First-principles data

Calculations on interstitial H in B6As in R-3m with the study of a defect (r2SCAN+rVV10, against HSE06's band edges) yield a defect's formation energy in mid-gap, under the growth that favours it of 1.84 eV.